Calculated properties

Within HSE06 on r²SCAN+rVV10 geometries, a free-standing (010) film of 6 cation layers cut from polar orthorhombic (Pca21) Hf0.5Zr0.5O2 (polar axis c, Hf and Zr in alternate planes, at +1.5% biaxial strain, bare) (remark: not checked against measurements; it may have no barrier to the lower form; only metastable) is found to have a surface energy σ (mean of both faces, relative to the equally strained crystal) of 1.75 J/m2, a relative energy (unstrained monoclinic P21/c bulk taken as zero) of 583.7 meV per cation and an abs. face-to-face vacuum-level offset of 0.00 eV.
Substitutional Ti complexed with an Ir vacancy (Ti_{Ir}–Va_{Ir}) in fcc iridium [Fm-3m] (at the lowest point of the migration energy curve) was studied in RPBE (remark: a rival form or path lies close; the same calculation in PBEsol missed its lab check), where its relaxation volume equals -4.7 Å3.
Within scalar-relativistic ωB97M-V, a pair of neutral Y atoms in vacuum (most stable electronic state found within the spin-unrestricted approach) (remark: unlike r2SCAN's) is found to have a net number of unpaired electrons at 1.8 Å of 0.00 and a net number of unpaired electrons at 2.4 Å of 0.00.
Within GGA-PBEsol, AlN (wurtzite), Sc content 33.3% of cation sites (0 GPa, one Al₃₂Sc₁₆N₄₈ quasirandom supercell, spatially uniform +P to −P switching through P6_3/mmc) (remark: the same calculation in r2SCAN+rVV10 missed its lab check; real films switch at far lower fields) is found to have an intrinsic coercive field from max. dE/dP along the path, forward switching of 8.9 MV/cm and an intrinsic coercive field from the maximum slope of the switching path, backward of 8.8 MV/cm.
An O atom (bonded to 1 In and 3 Zn at 2.00 to 2.10 Å) in amorphous In-Ga-Zn oxide (In:Ga:Zn = 3:1:2) (defect-free, quenched sample 3) was studied in r²SCAN with semicore states (remark: such values missed their lab check; a learned potential made the glass), where its ¹⁷O quadrupolar coupling constant C_Q equals -2.53 MHz.
Within CCSD(T)//ωB97X-D3(BJ), MnO⁺ formation from gas-phase MnO₂ (e⁻ + MnO₂ → MnO⁺ + O + 2e⁻) (remark: not checked against measurements; a large triples correction; spin-contaminated) is found to have a thermochemical threshold at 0 K of 13.10 eV.
one Ga adatom on free-standing monolayer h-BN carrying a single Stone-Wales defect (adsorbed from above) was studied in r²SCAN+rVV10 (remark: this method missed its lab check; the atom heals the defect), where its h above the central plane of the sheet equals 2.30 Å.
Within PBE0-D3(BJ)//ωB97X-D3(BJ), the gas-phase ligand exchange WF6 + BCl3 → WClF5 + BCl2F (remark: not checked against measurements) is found to have an enthalpy change at 298 K from the separated reactants to the singlet activated complex of step 1 of 2 of 81.8 kJ/mol.
the electron-induced dipolar dissociation of gaseous TiFCl into Cl⁻ and TiF⁺ was studied in CCSD(T)//ωB97X-D3(BJ) (remark: not checked against measurements), where its thermochemical threshold at 0 K equals 8.48 eV.
Within RPBE//rev-vdW-DF2, the reaction H₂* → 2 H* on Si-terminated NiSi₂(111) (remark: not checked against measurements) is found to have a ΔE of reaction with adsorbates at infinite separation of -0.45 eV.
Within r²SCAN, Mg substituting for Si at the 90° Shockley partial in Si (elemental silicon) [Fd-3m] (Burgers vector 1/6⟨112⟩, line along ⟨110⟩, glide plane (111), core structure: glide set, with the double-period reconstruction, one defect per 15.4 Å of line) is found to have a d_min(Mg–X) in bulk, X = any neighboring atom, charge state -1 of 2.51 Å, a Löwdin partial charge of Mg in the bulk for the -1 charge state of 1.37 e and a Hirshfeld moment on the Mg atom in the bulk crystal (q = -1) of 0.10 Bohr magnetons.
Within LAK on r²SCAN geometries, an O atom (neighbours Ga at 1.91 Å (which has 3 O), Ga at 1.92 Å (4 O), Ga at 1.92 Å (4 O), Zn at 2.36 Å (4 O); 3.17 Å from the defect) at an O vacancy (charge +1; the missing O was bonded to 2 Ga and 1 Zn; nearest metals Zn at 1.6 Å, Ga at 1.7 Å, Ga at 2.7 Å, Ga at 3.2 Å and Ga at 3.5 Å) in amorphous gallium-zinc oxide (2:1 Ga:Zn) (remark: not checked against measurements; a learned potential made the glass; this form is never the stable one in HSE06) is found to have a one-third of the trace of the ¹⁷O hyperfine tensor of -34.6 MHz, a ¹⁷O HFC tensor principal value of least magnitude of -22.8 MHz, a ¹⁷O HFC tensor principal value of intermediate magnitude of -22.9 MHz and a principal value of A(¹⁷O) with the largest magnitude of -58.1 MHz.
A Zn atom (bonded to 4 O at 1.91 to 2.06 Å) in low-density a-InGaZnO₄ (ρ = 4.75 g/cm³) (non-defective cell, melt-quench realization 5) was studied in HSE06 on r²SCAN geometries (remark: such values missed their lab check; a learned potential made the glass), where its ⁶⁷Zn quadrupolar coupling constant C_Q equals -19.8 MHz.
Within r²SCAN, interstitial Zr in hexagonal La2O3 [P-3m1] (in the lowest form on its migration path) (remark: not checked against measurements) is found to have a lowest principal value of the defect elastic dipole, q = +4, Fermi energy at the valence-band maximum (expansion positive) of 11.3 eV, an intermediate principal value of the force dipole tensor (elastic dipole, positive for dilation of the crystal) in the +4 charge state, EF at the valence band top of 13.2 eV and a highest principal component of the elastic dipole tensor, P_max (charge state +4, Fermi level at the valence band maximum, positive for expansion of the host) of 39.3 eV.
the gas-phase reaction Zn(NMe2)(OH) → Zn(OH) + NMe2 was studied in PBE0-D3(BJ) (remark: not checked against measurements), where its BDE at 298 K equals 265.3 kJ/mol and its ΔrS(298 K, 1 bar) equals 167 J/(mol K).
Within PBE0-D3(BJ)//ωB97X-D3(BJ), PbF⁻ formation by electron attachment to gas-phase PbF₂ with loss of a neutral fluorine atom (remark: not checked against measurements) is found to have a thermochemical threshold at 0 K of 3.33 eV.
Within PBEsol (partly with r²SCAN force constants) + T-matrix and Boltzmann transport, Ga on Ge's site in diamond-cubic Ge [Fd-3m] (charge -1, no free-carrier scattering, 1e20 defects/cm³) (remark: the same calculation in r2SCAN missed its lab check on dopants that give free carriers; the host's gap nearly or wholly closes in this functional) is found to have a lattice thermal conductivity at room temperature with defect scattering from the mass difference only of 49.9 W/(m K) and a LTC at room temperature with the defect modelled solely by changes in interatomic force constants of 46.7 W/(m K).
Within transition-state theory on optB88-vdW//r²SCAN+rVV10, the reaction C2H5* + H2 → C2H6 + H* at a full inhibitor layer of iodoethane (bound by EtI → C2H5* + I*; 2.7 per nm²) on clean Cu(111) (surface cell area 1.48 nm², p = 10 Pa) (remark: r2SCAN+rVV10 missed its lab check on layers' densities and losses) is found to have an Arrhenius Ea of the reaction from the adsorbed state at 250 °C of 0.75 eV, a log10(k/s⁻¹) from the adsorbed state at 250 °C of 2.7, a log10(k_rev/s⁻¹) at 250 °C of -6.8, an Ea for desorption of the gaseous product (Arrhenius, 250 °C) of 0.31 eV, a log10 of the first-order rate constant for desorption of the gaseous product in s⁻¹ at 250 °C of 10.7 and a log10 of the reaction probability per surface collision at 250 °C of -9.3.
SiI₃N(C(CH₃)(NCH(CH₃)₂))(CH(CH₃)₂)* → iPr-amd* + SiI₃* on the Ni/Si-terminated NiSi(111) surface (iPr-amd: N,N'-diisopropylacetamidinate) was studied in RPBE//rev-vdW-DF2 (remark: only an estimate, as no saddle converged), where its TS energy vs. gas-phase reactant equals 1.59 eV.
Vacancy-assisted W migration in RuAl (ruthenium monoaluminide) [Pm-3m] (substituting for Al, as a complex with a vacant Al site) was studied in optB86b-vdW on r²SCAN geometries (remark: not checked against measurements; the vacancy wasn't relaxed in its final electronic state), where its vacancy–solute binding energy, positive for attraction equals -0.10 eV.
Within LDA, polar orthorhombic Hf₀.₅Zr₀.₅O₂ with Ti substituting for 12.5% of the cations (zero pressure, one Hf₁₄Zr₁₄Ti₄O₆₄ SQS) (remark: not checked against measurements) is found to have an orientationally averaged ε∞ of 5.63.
the reaction MoH2Cp2* → MoHCp2* + H* on Mo(110) precovered with 11.4 O per nm² (cell cross-section 1.75 nm^2) was studied in optB88-vdW//rev-vdW-DF2 (remark: the same calculation in rev-vdW-DF2 missed its lab check on clean surfaces' barriers; the layer has a lower arrangement that the search missed; the barrier may be far too high, as the path may not begin at the reactant's lowest pose; the layer rearranges into a higher form than its reference, and a lower one may exist; a lower path, on which other bonds change too, may exist), where its activation energy (Ea) relative to the adsorbed reactant state equals 1.68 eV and its TS energy vs. gas-phase reactant equals -0.15 eV.
CH₃N(C)CHCNC adsorbed on the Co(0001) surface was studied in optB88-vdW//rev-vdW-DF2 (remark: the same calculation in rev-vdW-DF2 missed its lab check), where its formation energy (gas-phase references: CH₄, NH₃, H₂) equals 7.04 eV.
the reaction CuCl* → Cu* + Cl* on Al-terminated θ-CuAl2(001) precovered with 2.7 Al per nm² (cell cross-section 1.46 nm^2) was studied in rev-vdW-DF2 (remark: this method puts whole depositions too far uphill; the surface itself rearranges; an adsorbed state may be short-lived), where its ΔE of reaction with adsorbates at infinite separation equals -0.34 eV.